Q: What does r2SCAN-D4//ωB97X-D3(BJ) give for the gas-phase dissociative electron attachment e⁻ + LaCp2(SH) → LaCp(SH) + Cp⁻ (remark: not checked against measurements)?
A: The E_th (thermochemical, 0 K) is 2.50 eV.

Q: What does ωB97M-V/SMD//B3LYP-D4 give for aqueous-phase hydrolysis of the B–N linkage in the cluster B(NH2)(OH)-NHB(NH2)2 modelling boron nitride (in neat water with 3 additional explicit waters, associative route) (remark: this method missed its lab check)?
A: The ΔE_el(separated reactants → reactant complex) is -43.2 kJ/mol, the electronic energy of the B–O bond-forming first transition state with respect to the separated reactants is 21.2 kJ/mol, the electronic energy of intermediate 1 (adduct) referenced to the infinitely separated reactants is 18.4 kJ/mol, the electronic energy of the transition state involving 3 hydrogen transfers (TS2) referenced to the infinitely separated reactants is 33.8 kJ/mol, the ΔE_elec of INT2 (adduct) vs. separated reactants is -53.3 kJ/mol and the ΔE_el of the H-transfer transition state TS3 vs. separated reactants is -11.5 kJ/mol.

Task: estimate the r2SCAN result for Ag (elemental silver) in Fm-3m (pure shear stress on the (001) plane in the [110] direction) (remark: past the first instability in r2SCAN).
Answer: stiffness of the softest long-wavelength acoustic mode at a shear strain of 14% -1.3 GPa and stiffness of the softest long-wavelength acoustic mode at a shear strain of 17.5% -4.9 GPa

Task: estimate the optB88-vdW//rev-vdW-DF2 result for the reaction SiH3CH3* → SiH2CH3* + H* on Si-terminated Mo3Si(110) precovered with 3.7 PF3 per nm² (A = 1.35 nm²) (remark: not checked against measurements; the layer rearranges into a higher form than its reference, and a lower one may exist).
Answer: reaction energy relative to isolated adsorbed species, without coadsorbate interactions -0.04 eV

Q: What does r2SCAN molecular dynamics give for the recoil ejection of H from the surface of Si(110), with one H on each top Si atom, then modified (added H: 1.6 per nm²) (kick along the outward normal to the H atom, which has 1 H-Si bond to the surface and is outermost, 1.25 nm² cell at 0 K, one trajectory after a recoil of 3.901 eV)?
A: The local magnetic moment in the atomic spheres of the H at 2.07 fs is 0.00 μ_B, the local magnetic moment in the atomic spheres of the H at 4.69 fs is 0.00 μ_B, the local magnetic moment in the atomic spheres of the H at 8.47 fs is 0.31 μ_B and the local magnetic moment in the atomic spheres of the H at 13.69 fs is 0.35 μ_B.

Task: estimate the rev-vdW-DF2//r2SCAN+rVV10 result for the etch step *RuF4 + *F → RuF5(g) (the Ru is an adatom, and takes F from the terrace) on RuAl(110) with 4.0 F per nm² on its terrace (1.00 nm² cell) (remark: not checked against measurements; its electronic state is in doubt; r2SCAN+rVV10's magnetism here may be an artefact; the open-shell product is less sure).
Answer: reaction energy to the separated products 6.83 eV and E_des of the product from its lowest-energy adsorbed state found 5.37 eV

Q: What does transition-state theory on r2SCAN+rVV10 give for Ir/Au(111) (single adatom) (remark: this method missed its lab check on barriers; functionals disagree on its spin; the prefactor is assumed, and may be tenfold off)?
A: The Γ_ex per path for adatom exchange with a surface atom at 25 °C is 37 s⁻¹, the Γ_ex per path for adatom exchange with a surface atom at 100 °C is 5400 s⁻¹, the Γ_ex per path for adatom exchange with a surface atom at 250 °C is 1.6e+06 s⁻¹ and the Γ_ex per path for adatom exchange with a surface atom at 400 °C is 3.7e+07 s⁻¹.

Q: What does r2SCAN+rVV10//rev-vdW-DF2 give for atomic I adsorbed on Al-terminated D023-ZrAl3(110) (remark: the same calculation in rev-vdW-DF2 missed its lab check on binding energies)?
A: The harmonic Gibbs free energy of adsorption at 10 Pa and 200 °C is -2.18 eV, the harmonic Gibbs free energy of adsorption at 10 Pa and 300 °C is -1.97 eV and the harmonic Gibbs free energy of adsorption at 10 Pa and 400 °C is -1.77 eV.

Q: What does a mean-field microkinetic model on RPBE//rev-vdW-DF2 (worse than guessing on published processes) give for thermal ALD of MoSi2 on Si-terminated hexagonal MoSi2(10-11) from MoI4, then SiHCl3, then H2 (doses: 10 Pa for 2 s then 100 Pa for 10 s then 100 Pa for 10 s, with 5 s purges) (remark: this model missed its lab check; growth from the precursor alone may be false; saturation is unsure, as dense layers rebuild the surface; no growth of MoSi2; that may be false, as this functional puts deposition too far uphill)?
A: The net growth per cycle (GPC) of Mo at 100 °C is 0.038 atoms/nm² and the net growth per cycle (GPC) of Si at 100 °C is 0.020 atoms/nm².

Q: What does DD-PBE0 on HSE06 geometries give for Ag on Ga's site in beta-Ga2O3 in C2/m (charge +1, spin 1/2, on the Ga site with 6 O at a mean 2.00 Å, about C1 symmetry, nucleus: Ag with 6 O at 1.98 to 2.22 Å, part of the defect, 2.15 Å from the atom with the most spin)?
A: The net unpaired spin inside the atomic Voronoi polyhedron is 0.305 electrons.

Q: What does rev-vdW-DF2//r2SCAN+rVV10 give for the reaction O-Cu(hfac)* + H2 → O-CuH* + Hhfac (co-reactant's ligand exchange; following O-H* + Cu(hfac)2 → O-Cu(hfac)* + Hhfac; the grafted Cu is bonded to one O of the surface) on hydroxylated (101) surface of α-cristobalite SiO2, 4.9 OH nm⁻², all single silanols (surface supercell of 1.63 nm²) (remark: not checked against measurements)?
A: The adsorption energy before reaction, E(adsorbed) − E(separated) is -0.09 eV, the net reaction energy including product desorption, from separated reactants to separated products is 1.32 eV, the reaction energy excluding product desorption (separated reactants to adsorbed products) is 0.83 eV and the product desorption energy is 0.49 eV.

Q: What does HSE06 ΔSCF give for a Si atom (bonded to 2 O at 1.60 to 1.75 Å and 2 N at 1.67 Å; 1.6 Å from the defect's centre; 1.0 Å into the amorphous Si4O5N2 from the interface) at an N vacancy (charge +1; 0.4 Å into the amorphous Si4O5N2 from the interface) in a stack of Si4O5N2/Si(001) (remark: atoms' shifts narrowly missed their lab check; one small model of the interface; atoms move off their sites; the frozen core made Si's shifts 12% too large in test molecules)?
A: The Si 2p binding energy shift with respect to the same atom without the defect is 1.46 eV.

Task: estimate the LAK ΔSCF on r2SCAN geometries result for an In atom (neighbours O at 2.01, 2.15, 2.16, 2.19, 2.35 and 2.37 Å; nearest metal In at 3.01 Å) in amorphous In-Ga-Zn-O (In:Ga:Zn = 2:3:1) (quenched sample no. 6, free of defects) (remark: not checked against measurements; a learned potential made the glass).
Answer: In 3d binding energy relative to the average for indium in the defect-free film 0.04 eV

Q: What does HSE06 on r2SCAN geometries give for zinc interstitial in amorphous SiBCN with 8% hydrogen (E_F = (E_VBM + E_CBM)/2) (remark: not checked against measurements; the glass is a bond-switching model; no lower charge was tried; the guest binds to a flaw of the glass in some cells)?
A: The minimum-energy charge state q is 0.00 e.

Q: What does PBEsol give for H diffusion along the Σ9 (114)[1-10] symmetric tilt grain boundary in bcc W (remark: the same calculation in r2SCAN missed its lab check)?
A: The activation energy for migration of interstitial H along [1-10] is 0.28 eV and the activation energy for migration of interstitial H along [22-1] is 1.16 eV.

Task: estimate the r2SCAN molecular dynamics result for the recoil ejection of Al from the surface of AlN(10-10):F,H (F on each top Al, H on each top N) (0.93 nm² slab at 0 K, Al launched at 23.61 eV along the outward normal from 2.45 Å below the top atom, 4 bonds to substrate N, single run).
Answer: vertical rise Δz of Al at 35.61 fs 3.54 angstrom, vertical rise Δz of Al at 43.07 fs 4.05 angstrom, vertical rise Δz of Al at 50.5 fs 4.51 angstrom, vertical rise Δz of Al at 59.88 fs 5.05 angstrom, vertical rise Δz of Al at 68.67 fs 5.51 angstrom and vertical rise Δz of Al at 79.17 fs 6.02 angstrom

Task: estimate the r2SCAN+rVV10 result for P21/c Hf0.75Zr0.25O2 with 3.12% of the cations replaced by Si (stress-free, Hf23Zr8SiO64 SQS supercell, one configuration) (remark: not checked against measurements).
Answer: K_VRH 195 GPa and modulus of rigidity (Hill average) 92 GPa

Q: What does RPBE on rescaled r2SCAN geometries give for a free-standing (0001) nanofilm (thickness 1.39 nm) of Ti (titanium) in P63/mmc (conduction along [11-20] at 300 K, 6 atomic planes thick) (remark: not checked against measurements; functionals differ widely on its moments)?
A: The Sharvin conductance per unit width is 11.4 G₀/nm, the ballistic electrical conductance divided by cross-section area is 0.629 ×10¹⁵ S/m², the conductance per unit cross section relative to bulk in the ballistic limit is 1.01, the σ/σ_bulk (same constant τ) is 0.830 and the percentage of ballistic conductance carried by majority-spin electrons is 51 %.

Q: What does r2SCAN give for an O atom (bonded to 1 Ga and 2 Zn at 1.86 to 1.93 Å) in a-Ga-Zn-O (cation ratio Ga:Zn = 1:1) (quenched sample no. 4, free of defects) (remark: such values missed their lab check; a learned potential made the glass)?
A: The ¹⁷O quadrupolar coupling constant C_Q is 4.80 MHz and the quadrupole asymmetry parameter η is 0.73.

Task: estimate the LAK on r2SCAN geometries result for an O atom (bonded to 2 Ga and 1 Zn; 3.25 Å from the defect) at interstitial H (charge +1; as a hydroxyl; nearest metals Ga at 2.5 Å, Ga at 2.6 Å, Ga at 3.1 Å, Ga at 3.4 Å and Ga at 3.5 Å) in a-Ga-Zn-O (cation ratio Ga:Zn = 5:1) (remark: such values missed their lab check; a learned potential made the glass; the sign means little, as η is near 1).
Answer: ¹⁷O quadrupolar coupling constant C_Q -4.68 MHz

Task: estimate the r2SCAN+rVV10 result for an orthorhombic (Pca2_1) Hf0.5Zr0.5O2(001) ferroelectric capacitor with Mo(110) electrodes at zero bias (8 cation monolayers, chemically ordered alloy, epitaxially strained bcc Mo, ideal abrupt monodomain, nonpolar reference cubic fluorite, P up from the bottom to the top electrode, single interstitial H between cation planes 3 and 4 (from the bottom), one per 79 Å² of cell area, charge-neutral, planes counted from the interface P points away from (the bottom)) (remark: not checked against measurements).
Answer: defect-induced band-edge shift in cation plane 7 (referenced to E_F) -0.08 eV and defect-induced band-edge shift in cation plane 8 (referenced to E_F) -0.01 eV

Q: What does r2SCAN give for a Sr dopant on a Zn site in ordered ZnSe0.25S0.75 in P-43m (alloy with ordered site occupancies)?
A: The net atomic charge of Sr from Bader analysis, defect charge state 0 is 1.50 e.

Q: What does HSE06 give for an In atom (bonded to 4 O at 2.05 to 2.07 Å; 3.0 Å from the defect's centre; 5.4 Å into the amorphous InGa3Zn2O8 from the other interface) at an O vacancy with added 2 H (charge +4; 6.2 Å into the amorphous InGa3Zn2O8 from the interface) in a stack of all-amorphous HfO2-on-InGa3Zn2O8 stack (remark: one small model of the interface; includes a wider rearrangement of the stack; atoms move off their sites; the passivant doesn't stay bonded at the defect)?
A: The q_IAO(In) in the ground state is 1.23 e.

Task: estimate the r2SCAN result for an In atom (bonded to 6 O; 2.64 Å from the defect) at interstitial H (charge -1; as a hydroxyl; nearest metals In at 2.4 Å, Ga at 2.4 Å, In at 2.6 Å, In at 2.6 Å and In at 3.1 Å) in a-In-Ga-O (cation ratio In:Ga = 2:1) (remark: not checked against measurements; a learned potential made the glass; metals trap two of the electrons, and in HSE06 such forms are almost never as stable as charge +1; includes a lasting rearrangement of the glass; without the cell's charged background, about 0.2 eV higher per unit of positive charge; with the core hole its sign may differ).
Answer: initial-state chemical shift of the In 1s binding energy from its mean in the defect-free film 0.20 eV and In 1s binding energy shift without final-state effects, relative to the same atom in the absence of the defect 0.06 eV